Simulation summary

Q: What does r2SCAN meta-GGA give for Mo$_{3}$N$_{2}$ (space group R$\bar{3}$c)?
A: The electrical resistivity at 300 K is 48 uOhm cm.

Task: estimate the SG4 result for Li$_{2}$PbSe$_{3}$ (space group Imm2).
Answer: m$_{e}$* 0.28 m0

Q: What does MACE-MPA-0 (machine-learned potential) give for NaLaHfO$_{4}$ (space group P4/nmm)?
A: The min. optical phonon freq. at Γ (imag. as negative) is -57.76 cm⁻¹.

Q: What does DFT (PBEsol) give for Hf$_{2}$SnAs$_{3}$ (space group P$\bar{4}$m2) (remark: without LO-TO splitting)?
A: The ω$_{max}$(Γ) is 230 cm⁻¹.

Q: What does PET-OMAD-S (machine-learned potential) give for Ag$_{8}$CuNi (space group Cmmm) (remark: without LO-TO splitting)?
A: The ω$_{max}$(Γ) is 211 cm⁻¹.

Task: estimate the GW (G0W0@HSE06) result for GaBP$_{2}$ (space group P$\bar{4}$m2) (+1.6% strain applied along the [100] axis).
Answer: calculated smallest direct gap 1.593 eV

Task: estimate the HSE06 hybrid DFT result for BaYCuSe$_{3}$ (space group Cmcm) ((001) plane strained biaxially by -3%).
Answer: calculated energy band gap 1.6 eV

Task: estimate the DFT (PBEsol) result for CsSrInCl6 (space group P312).
Answer: volume per atom 36 Å^3/atom